low quartz (silicon(IV) oxide), Hf_Si-N_O associate, charge +1, spin 1, about C1 symmetry, nucleus: O with 2 Si at 1.60 to 1.62 Å, 2.62 Å from the atom with the most spin by hybrid DFT (HSE06) -> site-projected net spin of p character (PAW sphere) 0.027 electrons
monoclinic HfO2 (P21/c), interstitial Rh, charge 0, spin 1/2, about C1 symmetry, nucleus: O with 3 Hf at 2.07 to 2.15 Å and 1 Rh at 2.30 Å, 2.3 Å from the atom with the most spin by hybrid DFT (HSE06) (remark: this charge is never the stable one) -> site-projected net spin of p character (PAW sphere) 0.053 electrons
monoclinic ZrO2 (P21/c), Ge on Zr's site next to Y on Zr's site, charge 0, spin 1/2, about C1 symmetry, nucleus: O with 3 Zr at 2.06 to 2.15 Å, 2.76 Å from the atom with the most spin by hybrid DFT (HSE06) (remark: a lower, rearranged state exists) -> site-projected net spin of p character (PAW sphere) 0.014 electrons
alpha-aluminum(III) oxide (R-3c), Ge_Al-Ge_Al associate, charge -1, spin 1/2, about C1 symmetry, nucleus: O with 3 Al at 1.85 to 1.98 Å and 1 Ge at 2.14 Å, 2.14 Å from the atom with the most spin by hybrid DFT (HSE06) (remark: this charge is never the stable one) -> site-projected net spin of p character (PAW sphere) 0.037 electrons